First-principles data

1. Ir3Al4 (R-3m, #166), neutral aluminum-on-iridium antisite (11-fold site), 28 atoms per supercell: TPSS electronic density of states near the Fermi level (within about 0.4 eV) 0.287 states/eV per atom
2. V3Cr5 (Cmmm): HSE06 electronic density of states near the Fermi level (within about 0.4 eV) 0.567 states/eV per atom
3. FeGa (R-3m, #166): r2SCAN electronic density of states near the Fermi level (within about 0.4 eV) 0.456 states/eV per atom, degree of spin polarisation around EF -55.52 %, maximum atom-resolved spin moment 2.660 μ_B
4. LaRhAgGa2 (Cmme, #67), lithium on the silver site, 1 in every 6 substituted: r2SCAN+SOC electronic density of states near the Fermi level (within about 0.4 eV) 0.506 states/eV per atom
5. MoCo2Ni (I4/mmm, #139), neutral molybdenum-on-nickel antisite, 32 atoms per supercell: r2SCAN electronic density of states near the Fermi level (within about 0.4 eV) 1.006 states/eV per atom
6. Ba5InGa2 (I4/mcm, #140): HSE06 electronic density of states near the Fermi level (within about 0.4 eV) 0.873 states/eV per atom
7. Mg2Ru2P (C2/m, #12), neutral hydrogen interstitial, 30 atoms per supercell: r2SCAN+D3(BJ)-ATM electronic density of states near the Fermi level (within about 0.4 eV) 0.328 states/eV per atom
8. ordered YTe0.5Se0.5 (P6_3/mmc, #194): rev-vdW-DF2 electronic density of states near the Fermi level (within about 0.4 eV) 0.367 states/eV per atom
9. Fr2WF6 (Fm-3m, #225), neutral francium-site vacancy, 36 atoms per supercell: PBEsol (remark: doubtful: the average over energy may be far from the value at the Fermi level itself, and can even change the other way) electronic density of states near the Fermi level (within about 0.4 eV) 0.960 states/eV per atom
10. Be17Ta2 (R-3m), neutral Ta vacancy, 38-atom cell: HISS electronic density of states near the Fermi level (within about 0.4 eV) 0.143 states/eV per atom
11. MnGaGe (P4/nmm): TASK electronic density of states near the Fermi level (within about 0.4 eV) 0.383 states/eV per atom, degree of spin polarisation around EF -23.09 %, maximum atom-resolved spin moment 3.240 μ_B [experiment: ordered moment = 1.66 μB (Cu2Sb type, for Mn, M(I) site)]
12. V2Al3 (P4_132, #213): PBEsol electronic density of states near the Fermi level (within about 0.4 eV) 0.965 states/eV per atom
13. Au7Al3 (P6_3mc, #186): PBEsol electronic density of states near the Fermi level (within about 0.4 eV) 0.280 states/eV per atom
14. stannite-type Cu2MnGeSe4, neutral lithium interstitial, 32 atoms per supercell: PBEsol electronic density of states near the Fermi level (within about 0.4 eV) 0.226 states/eV per atom, degree of spin polarisation around EF -7.21 %, net magnetic moment of the simulation cell (spin only) 18.35 μ_B, maximum atom-resolved spin moment 3.973 μ_B
15. Hf5Se4 (I4/m), I substituting for Se, 1 in 12: BEEF-vdW electronic density of states near the Fermi level (within about 0.4 eV) 0.479 states/eV per atom
16. TaVMoRu (P4mm, #99), rhenium on the molybdenum site, 1 in every 8 substituted: SOGGA electronic density of states near the Fermi level (within about 0.4 eV) 0.633 states/eV per atom